Simulation summary

| Compound | Symmetry | Case | Theory | Remark | Result |
|---|---|---|---|---|---|
| Sn5Mg3O8 | P4mm | - | r2SCAN+rVV10 | - | hole mass (harmonic mean over directions) 1.487 m_e |
| ScNiSn | Pnma | (100) surface, 13.2 Å film | GAM | - | work function 4.08 eV |
| HgO (mercury oxide) | C2/c | neutral H in an interstitial position, supercell size: 36 atoms, chemical potential limit: Hg-rich | rVV10 | - | defect formation energy -0.20 eV |
| LiIO3 (lithium iodate) | P63 | (10-10) surface, thickness t = 14.0 Å | PBEsol | - | surface energy 0.47 J/m2 |
| AlCu2Ti | P4mm | Sc replacing Ti (site 2 of 3), 1/12 substitution | r2SCAN | - | substitution energy 0.33 eV |
| Al4Pd5Ta | P4/mmm | (101) surface, thickness t = 11.6 Å | PBEsol | - | surface energy 2.05 J/m2 |
| Gd2Ge2O7 (gadolinium digermanate) | C2/m | N replacing O (site 3 of 3), 1/21 substitution | DD-RSH-CAM | - | calculated gap between filled and empty levels 5.008 eV; net spin moment of the cell 43 μB; largest spin moment on one atom 6.981 μB |
| SrBa2S3 | Immm | (010) surface, thickness t = 9.3 Å | HSEsol+SOC | - | calculated smallest direct gap 3.064 eV |
| Cu2Pt3W | P4/mmm | - | PBEsol | - | bulk modulus 246 GPa |
| SrPd2InSi | P4/nmm | - | HSE06 | - | calculated band gap 0.00 eV |
| Sc2Y3 | R-3m | neutral vacancy on the Y sublattice (next to 3 Sc and 9 Y), cell size N_atoms = 35 | r2SCAN | - | mean outward shift of the defect site's first shell of neighbours 0.017 Å; largest shift of a host atom 0.072 Å |
| SnAg2Se2Te | Cm | Bi replacing Te, 1/6 substitution | optB88-vdW | doubtful: it includes the strain energy of another functional's geometry | substitution energy 0.67 eV |
| AlGa4P3As2 | R3m | (11-20) surface, thickness t = 7.8 Å | LDA | doubtful: it includes the strain energy of another functional's geometry | surface energy 0.90 J/m2 |
| Ti2TaNbN4 | I4/mmm | S substituting for N (next to 1 Nb, 1 Ta and 4 Ti), 1 in 20 | optB88-vdW | doubtful: it includes the strain energy of another functional's geometry | substitution energy 2.63 eV |
| Ag2Pt7La3 | C2/m | neutral vacancy on the Pt sublattice (7-fold site), 36-atom cell, μ_i = μ_i(pure element) | SOGGA | doubtful: it includes the strain energy of another functional's geometry | defect formation energy 2.38 eV |
| YWN3 | C2/m | (010) surface, 7.1 Å film | HSE12s | - | ionization energy 5.32 eV |
| La8As3Se5 | R-3m | Te replacing Se (site 1 of 3), 1/10 substitution | r2SCAN | - | substitution energy 1.04 eV |
| CuIr4 | I4/m | (101) surface, thickness t = 6.4 Å | HSEsol | - | calculated band gap 0.00 eV |
| YFeF6 | C2/m | (100) surface, 7.9 Å film | HISS | doubtful: it includes the strain energy of another functional's geometry | surface energy 1.06 J/m2 |
| Cu5P2 | Ibam | - | r2SCAN | - | volume 12.4 Å³/atom |
| HgSe (mercuric selenide) | P42/mnm | In replacing Hg, 1/16 substitution | r2SCAN+D4 | - | calculated gap between filled and empty levels 0.000 eV |
| Pt2GaSi | P21/m | neutral Si vacancy, 32-atom cell, from the pure elements | r2SCAN | - | defect formation energy 2.38 eV |
| Ta5Mo | P4/mmm | neutral O interstitial, 24-atom cell | mBEEF | - | density of states within about 0.4 eV of the Fermi level 0.959 states/eV per atom |
| Pd9MnTi2 | P4/mmm | neutral B in an interstitial position, cell size N_atoms = 48 | r2SCAN | - | density of states within about 0.4 eV of the Fermi level 0.367 states/eV per atom; spin polarisation near the Fermi level 12.53 %; net spin moment of the cell 17.79 μB; largest spin moment on one atom 4.157 μB |